HSE06 gives ZrSi2C3 (Imm2) an E_f of -0.1 eV atom⁻¹.

rev-vdW-DF2 gives Lu2ScBiO6 (lutetium scandium bismuth oxide) (R3) (remark: doubtful: it includes the strain energy of another functional's geometry) an E_f of -3.1 eV atom⁻¹.

LDA gives CdZn4SeTe4 (Imm2) (remark: doubtful: it includes the strain energy of another functional's geometry) an E_f of -0.4 eV atom⁻¹.

PET-OMAD-S (machine-learned potential) gives TiMo5Al2C4 (P3m1) an E_f of -0.2 eV atom⁻¹.

r2SCAN predicts that Rb2NbCl6 (Fm-3m) has an E_f of -1.9 eV atom⁻¹. In experiments on it, the formation enthalpy is -1619 kJ/mol.

HSE06 predicts that RhPb2 intermetallic (Fm-3m) has an E_f of -0.2 eV atom⁻¹.

PET-OMAD-S (machine-learned potential) predicts that MgCdRh2N2 (P4/mmm) has an E_f of 0.0 eV atom⁻¹.

LDA predicts that ScIn2N3 (scandium indium nitride) (Immm) (remark: doubtful: it includes the strain energy of another functional's geometry) has an E_f of -0.7 eV atom⁻¹.

vdW-DF3-opt1 predicts that Hf2S3Se (Pm) has an E_f of -1.7 eV atom⁻¹.

PBEsol gives Ag2CdTiSe2Te2 (Fmm2) an E_f of -0.4 eV atom⁻¹.

HSE06 gives Cs2KLuCl6 (cesium potassium lutetium chloride) (Fm-3m) (remark: doubtful: it includes the strain energy of another functional's geometry) an E_f of -2.3 eV atom⁻¹.

rVV10 predicts that ordered AuPSe1.5S0.5 (P1) has an E_f of 0.0 eV atom⁻¹.

r2SCAN gives Y5SbAs4 (Immm) an E_f of -1.7 eV atom⁻¹.

r2SCAN predicts that Cd3Hg3S2Se4 (P3m1) has an E_f of -0.5 eV atom⁻¹.

HSE06 predicts that W2Rh2CuAl3 intermetallic (P4mm) has an E_f of -0.1 eV atom⁻¹.

LDA gives MgAg2SiSe4 (I-42m) (remark: doubtful: it includes the strain energy of another functional's geometry) an E_f of -0.4 eV atom⁻¹.

LDA predicts that YNi2GeP (I4mm) has an E_f of -1.0 eV atom⁻¹.

PBEsol gives CsZn2BO3Cl2 (R32) an E_f of -1.9 eV atom⁻¹.

LDA predicts that ordered Sc0.25Ga0.25Al0.5N (P4mm) (remark: doubtful: it includes the strain energy of another functional's geometry) has an E_f of -1.4 eV atom⁻¹.

HSE06 predicts that TaNb2C2 (R-3m) (remark: doubtful: it includes the strain energy of another functional's geometry) has an E_f of -0.7 eV atom⁻¹.

LDA gives K3TaTe4 (potassium tantalum telluride) (I-43m) an E_f of -0.7 eV atom⁻¹.

r2SCAN gives ZrTa2C (Cmmm) an E_f of -0.5 eV atom⁻¹.

vdW-DF gives PtCo3Si4 (platinum cobalt silicide) (R3) (remark: doubtful: it includes the strain energy of another functional's geometry) an E_f of -0.2 eV atom⁻¹.

PET-OMat-S (machine-learned potential) predicts that Nb3ZrTi2N6 (niobium zirconium titanium nitride) (P4/mmm) has an E_f of -1.3 eV atom⁻¹.

MACE-MPA-0 (machine-learned potential) gives ordered BaZnSi0.5Sn0.5 (P-6m2) an E_f of -0.4 eV atom⁻¹.

r²SCAN+SOC predicts that NbVPt3Zn intermetallic (I4/mmm) has an E_f of -0.6 eV atom⁻¹.

SevenNet-0 (machine-learned potential) gives YSc3Pd4 intermetallic (P4/mmm) an E_f of -0.9 eV atom⁻¹.

PBEsol gives LiSnN (lithium tin nitride) (P63mc) an E_f of -0.3 eV atom⁻¹.

r²SCAN+rVV10 predicts that Mo2Ru3Ni intermetallic (P3m1) has an E_f of 0.1 eV atom⁻¹.

MACE-MPA-0 (machine-learned potential) predicts that ordered Cs0.8Li0.2I (R-3m) has an E_f of -1.6 eV atom⁻¹.

r2SCAN gives ordered BaRu2GeAs0.5P0.5 (Amm2) an E_f of -0.7 eV atom⁻¹.

PET-OMAD-S (machine-learned potential) predicts that CsInH4 (cesium indium hydride) (F-43m) has an E_f of -0.1 eV atom⁻¹.